Simulation summary

| Crystal | Symmetry | Case | Theory | Remark | Result | expt. |
|---|---|---|---|---|---|---|
| L10-ordered PtFe | - | neutral H at an interstitial site, in the platinum-rich limit, using a cell of 32 atoms | DFT-PBEsol | not the ground state | defect formation energy 0.27 eV | - |
| TaSTe | F-43m | (001) surface, 16.0 Å film | DFT-r2SCAN | - | work function 4.77 eV | - |
| 3R-CaSi2 | R-3m | - | WC | - | density of states within about 0.2 eV of the Fermi level 0.286 states/eV per atom; mean Fermi velocity 4.046 10⁵ m/s | - |
| YTaO4 | P2_1, #4 | - | HSE06@PBE | - | computed widest gap near the Fermi level 5.066 eV; computed gap between filled and empty levels 5.066 eV | YTaO4 (phase not stated): optical gap 5.1 eV (undoped, absorption and luminescence spectra) |
| β-GaN | - | (110) surface plane, thickness t = 4.8 Å | DFT-PBE | - | ionization energy 5.54 eV | GaN (P63mc): ionisation energy 7.5 eV (p-type; sum of electron affinity and band gap) |
| ordered Si0.5Ge0.25Sn0.25 | R3m, #160 | - | DFT-PBEsol | - | density of states within about 0.4 eV of the Fermi level 0.101 states/eV per atom | - |
| cubic HgTe | F-43m, #216 | (110) surface plane, thickness t = 11.5 Å | DFT-PBE | doubtful: it includes the strain energy of another functional's geometry | surface energy 0.11 J/m2 | - |
| Ni3RuAl4 | Im-3m, #229 | - | DFT-PBEsol | - | computed band gap 0.00 eV | - |
| Ti2TaMo3 | Cmmm, #65 | (010) surface plane, thickness t = 4.6 Å | WC | - | density of states within about 0.2 eV of the Fermi level 1.414 states/eV per atom | - |
| PdNiSi4 | R-3m | (11-20) surface, 3.9 Å film | DFT-r2SCAN | - | density of states within about 0.2 eV of the Fermi level 0.321 states/eV per atom | - |
| Sb2SSeTe | R3m, #160 | nanosheet, 3 layers thick | DFT (LDA) | doubtful | ionization energy 5.02 eV | - |
| ordered Ge0.4Si0.6 | C2/m, #12 | (001) surface plane, slab thickness 10.6 Å, H-passivated | DFT-r2SCAN | - | electron affinity 3.56 eV | - |
| CeTe | Fm-3m, #225 | (001) surface plane, thickness t = 6.2 Å | DFT-PBEsol | - | mean distance to the nearest neighbour 3.131 Å; distance between the film's outermost nuclei 3.725 Å; shortest distance between two atoms 3.131 Å | - |
| α-cristobalite GeO2 | - | (001) surface plane, thickness t = 5.5 Å | DFT-PBE | - | ionization energy 8.14 eV | - |
| GaBSb2 | R3m, #160 | neutral Sb-on-Ga antisite defect, 28 atoms per supercell | revPBE | doubtful: the average over energy may be far from the value at the Fermi level itself, and can even change the other way | density of states within about 0.4 eV of the Fermi level 0.119 states/eV per atom | - |
| Al2InF9 | P-3m1, #164 | - | DFT-PBEsol | - | static permittivity 6.6 | - |